Simulation summary

K<sub>2</sub>SeBr<sub>2</sub>Cl<sub>4</sub> (I4/mmm, #139) / r2SCAN+SOC / valence-band spin-splitting energy: 0.00 meV / VB spin-splitting coefficient α: 0.00 eV Å / conduction-band spin splitting Δ<sub>c</sub>: 0.00 meV / spin-splitting strength α in the conduction band: 0.00 eV Å
potassium thallium neptunium oxide K<sub>2</sub>TlNpO<sub>6</sub> (Fm-3m, #225) / r2SCAN+SOC / valence-band spin-splitting energy: 0.00 meV / VB spin-splitting coefficient α: 0.00 eV Å / conduction-band spin splitting Δ<sub>c</sub>: 0.00 meV / spin-splitting strength α in the conduction band: 0.00 eV Å
Fr2PbCl6 (Fm-3m) / r2SCAN+SOC / valence-band spin-splitting energy: 0.00 meV / VB spin-splitting coefficient α: 0.00 eV Å / conduction-band spin splitting Δ<sub>c</sub>: 0.00 meV / spin-splitting strength α in the conduction band: 0.00 eV Å
ordered Ba<sub>0.25</sub>Sr<sub>0.25</sub>Ca<sub>0.5</sub>Cl<sub>2</sub> (P2/m, #10) / r2SCAN+SOC / valence-band spin-splitting energy: 0.00 meV / VB spin-splitting coefficient α: 0.00 eV Å / conduction-band spin splitting Δ<sub>c</sub>: 0.00 meV / spin-splitting strength α in the conduction band: 0.00 eV Å
Cs<sub>3</sub>Br<sub>2</sub>F (Cmcm, #63) / r2SCAN+SOC / valence-band spin-splitting energy: 0.00 meV / VB spin-splitting coefficient α: 0.00 eV Å / conduction-band spin splitting Δ<sub>c</sub>: 0.00 meV / spin-splitting strength α in the conduction band: 0.00 eV Å
Bi<sub>4</sub>O<sub>9</sub>B<sub>2</sub> (P2<sub>1</sub>/c, #14) / r2SCAN+SOC / valence-band spin-splitting energy: 0.00 meV / VB spin-splitting coefficient α: 0.00 eV Å / conduction-band spin splitting Δ<sub>c</sub>: 0.00 meV / spin-splitting strength α in the conduction band: 0.00 eV Å
monoclinic Sr₂OIBr (C2/m) / r2SCAN+SOC / valence-band spin-splitting energy: 0.00 meV / VB spin-splitting coefficient α: 0.00 eV Å / conduction-band spin splitting Δ<sub>c</sub>: 0.00 meV / spin-splitting strength α in the conduction band: 0.00 eV Å
C<sub>12</sub>H<sub>4</sub>O<sub>2</sub>S<sub>5</sub> (P-1, #2) / r2SCAN+SOC / valence-band spin-splitting energy: 0.00 meV / VB spin-splitting coefficient α: 0.00 eV Å / conduction-band spin splitting Δ<sub>c</sub>: 0.00 meV / spin-splitting strength α in the conduction band: 0.00 eV Å
Na2Li2SeS (P4mm) / r2SCAN+SOC / valence-band spin-splitting energy: 0.00 meV / conduction-band spin splitting Δ<sub>c</sub>: 0.00 meV
K7(P6O18)(NO3)·H2O (P1) / r2SCAN+SOC / valence-band spin-splitting energy: 0.00 meV / conduction-band spin splitting Δ<sub>c</sub>: 0.00 meV
Cs3Sc2As3 (P21/m) / r2SCAN+SOC / valence-band spin-splitting energy: 0.00 meV / VB spin-splitting coefficient α: 0.00 eV Å / conduction-band spin splitting Δ<sub>c</sub>: 0.00 meV / spin-splitting strength α in the conduction band: 0.00 eV Å
barium bromide phosphate (P6<sub>3</sub>/m, #176) / r2SCAN+SOC / valence-band spin-splitting energy: 0.00 meV / VB spin-splitting coefficient α: 0.00 eV Å / conduction-band spin splitting Δ<sub>c</sub>: 0.00 meV / spin-splitting strength α in the conduction band: 0.00 eV Å
Ba2ZrTe2S2 (I4/mmm) / r2SCAN+SOC / valence-band spin-splitting energy: 0.00 meV / VB spin-splitting coefficient α: 0.00 eV Å / conduction-band spin splitting Δ<sub>c</sub>: 0.00 meV / spin-splitting strength α in the conduction band: 0.00 eV Å
cesium potassium silver antimonide Cs<sub>3</sub>K<sub>2</sub>AgSb<sub>2</sub> (R-3m, #166) / r2SCAN+SOC / valence-band spin-splitting energy: 0.00 meV / VB spin-splitting coefficient α: 0.00 eV Å / conduction-band spin splitting Δ<sub>c</sub>: 0.00 meV / spin-splitting strength α in the conduction band: 0.00 eV Å
ordered AlSeBr<sub>0.5</sub>Cl<sub>0.5</sub> (Cm, #8) / r2SCAN+SOC / valence-band spin-splitting energy: 0.00 meV / VB spin-splitting coefficient α: 0.14 eV Å / conduction-band spin splitting Δ<sub>c</sub>: 0.00 meV
lutetium orthoniobate (P2/c, #13) / r2SCAN+SOC / valence-band spin-splitting energy: 0.00 meV / VB spin-splitting coefficient α: 0.00 eV Å / conduction-band spin splitting Δ<sub>c</sub>: 0.00 meV / spin-splitting strength α in the conduction band: 0.00 eV Å